First-principles data

## InPO₄(001) (Cmcm)/Cu₃TaS₄(110) (P-43m) heterointerface
r2SCAN+rVV10 with HSE06 band edges results
valence offset (film less substrate): -1.49 eV
conduction offset (film less substrate): 0.19 eV

## MgSiAs₂(110) (I-42d)/Sr₂Ge(001) (Pnma) heterointerface
r2SCAN+rVV10 with HSE06 band edges results
valence offset (film less substrate): -0.72 eV
conduction offset (film less substrate): 0.25 eV